Computed values

## cubic PbRbBr3
DFT-PBE results
atomic volume: 42.8 Å3/atom

## ordered MoS1.5Se0.5 in P3m1, -2% [0001] uniaxial strain
PET-MAD-S 1.6+D3(BJ) (machine-learned potential) results
atomic volume: 18.1 Å3/atom